Simulation summary

| crystal | space group | system | method | result | experimental value |
|---|---|---|---|---|---|
| trigonal In₂Ga₂SSe₃ | P3m1 | - | PBE+D3(BJ) | cell parameter a 3.856 angstrom; c 16.37 angstrom | - |
| hexagonal trisodium antimonide | - | - | r2SCAN | cell parameter a 5.332 angstrom; c 9.489 angstrom | a = 5.36, c = 9.5 Å (α, hexagonal) |
| orthorhombic HfGeO₄ (hafnium germanate) | Cmmm | N substituting for O (next to 1 Ge and 2 Hf), 12.5% N | PBE | cell parameter a 6.578 angstrom; cell parameter along the b axis 6.690 angstrom; c 3.105 angstrom; mean distance between the dopant and its 3 nearest neighbours 2.057 angstrom; relative change in mean atomic volume 1.594 % | - |
| YAl3N4 | P3m1 | C substituting for N (site 2 of 4), 1 in 16 | PBE | cell parameter a 3.295 angstrom; c 10.64 angstrom; mean distance between the dopant and its 4 nearest neighbours 2.005 angstrom; relative change in mean atomic volume 1.147 % | - |
| MoFeAl | I4mm | - | PBEsol | cell parameter a 2.833 angstrom; c 9.614 angstrom; ρ_calc 7.698 g/cm³; average nearest-neighbor distance ⟨d_NN⟩ 2.483 angstrom; shortest interatomic distance 2.466 angstrom | - |
| trigonal CaMg₂Sb₂ | P3̄m1 | Ge substituting for Sb, 16.7% Ge | PBEsol | cell parameter a 4.616 angstrom; c 7.339 angstrom; mean distance between the dopant and its 7 nearest neighbours 2.869 angstrom; relative change in mean atomic volume -2.765 % | - |
| alpha-quartz SiO2 | P3121 | - | r2SCAN | cell parameter a 4.926 angstrom; c 5.423 angstrom | a = 4.913, c = 5.405 Å (alpha quartz, 298 K, X-ray powder diffraction) |
| monoclinic PdNi₇Ge₄Si₄ | Pm | Pb substituting for Ge (next to 6 Ni and 2 Si), 12.5% Pb | r2SCAN | cell parameter a 5.367 angstrom; cell parameter along the b axis 6.792 angstrom; c 5.849 angstrom; mean distance between the dopant and its 8 nearest neighbours 2.661 angstrom; relative change in mean atomic volume 2.637 % | - |
| rhombohedral YSc₂Al₂N₅ | R3m | C substituting for N (site 5 of 5), 6.67% C | PBE | cell parameter a 3.151 angstrom; c 38.35 angstrom; mean distance between the dopant and its 6 nearest neighbours 2.321 angstrom; relative change in mean atomic volume 0.752 % | - |
| monoclinic Sn₂SSe₃ | P2₁/m | - | r2SCAN+D3(BJ) | cell parameter a 6.548 angstrom; cell parameter along the b axis 3.788 angstrom; c 12.34 angstrom; ρ_calc 5.495 g/cm³; average nearest-neighbor distance ⟨d_NN⟩ 2.648 angstrom; conventional-cell β 90.36 ° | - |
| trigonal ScGe₂SbTe₅ | P3m1 | S substituting for Te (next to 3 Sb), 1 in 20 | rVV10 | cell parameter a 4.264 angstrom; c 17.25 angstrom; mean distance between the dopant and its 3 nearest neighbours 2.707 angstrom; relative change in mean atomic volume -1.102 % | - |
| InCu7O4 | P2/m | - | PBE | cell parameter a 4.421 angstrom; cell parameter along the b axis 5.940 angstrom; c 6.832 angstrom | - |
| rhombohedral CoNi₃Si₄ | R3 | - | PBEsol | cell parameter a 6.288 angstrom; c 7.663 angstrom | - |
| LiAgCl2 | C2/m | Cd substituting for Li, 1 in 8 | PBE | cell parameter a 12.87 angstrom; cell parameter along the b axis 3.876 angstrom; c 6.793 angstrom; mean distance between the dopant and its 6 nearest neighbours 2.918 angstrom; relative change in mean atomic volume 4.549 % | - |
| cubic NaTl (sodium thallide) | Fd3̄m | - | PBE | cell parameter a 7.687 angstrom; ρ_calc 6.649 g/cm³; average nearest-neighbor distance ⟨d_NN⟩ 3.329 angstrom; shortest interatomic distance 3.329 angstrom | a = 7.488 Å (289 K, X-ray diffraction) |
| LaIr2 | Fd-3m | Hf substituting for La, 1 in 8 | PBEsol | cell parameter a 7.607 angstrom; mean distance between the dopant and its 16 nearest neighbours 3.126 angstrom; relative change in mean atomic volume -1.314 % | - |
| CaCu5-type YCo₅ | - | Zn substituting for Co (6-fold site), 10% Zn | PBEsol | cell parameter a 4.865 angstrom; c 3.896 angstrom; mean distance between the dopant and its 6 nearest neighbours 2.431 angstrom; relative change in mean atomic volume 1.598 % | - |
| rhombohedral Y₂PdNiBi₂ | R3m | Co substituting for Ni, 1 in 4 | r2SCAN | cell parameter a 4.641 angstrom; c 22.83 angstrom; mean distance between the dopant and its 8 nearest neighbours 2.794 angstrom; relative change in mean atomic volume -0.110 % | - |
| TiNbRu4Al2 | R-3m | - | PBE | cell parameter a 4.340 angstrom; c 21.26 angstrom | - |
| tetragonal CoPtAl₂ | P4/mmm | Pd substituting for Pt, 12.5% Pd | PBE | cell parameter a 2.992 angstrom; c 5.905 angstrom; mean distance between the dopant and its 14 nearest neighbours 2.792 angstrom; relative change in mean atomic volume -0.154 % | - |
| rhombohedral Sn₃PtS₇Se | R3m | - | r2SCAN | cell parameter a 7.436 angstrom; c 17.65 angstrom | - |
| hexagonal Sr₆AlGaN₆ | P6̄ | - | r2SCAN | cell parameter a 7.588 angstrom; c 5.388 angstrom | - |
| TiSnSe4 | C2/m | - | PBE+D3(BJ) | cell parameter a 13.32 angstrom; cell parameter along the b axis 3.639 angstrom; c 6.600 angstrom; ρ_calc 5.762 g/cm³; average nearest-neighbor distance ⟨d_NN⟩ 2.598 angstrom; conventional-cell β 119.6 ° | - |
| tetragonal CeCu₂SiGe | I4mm | - | PBEsol | cell parameter a 4.068 angstrom; c 9.839 angstrom | - |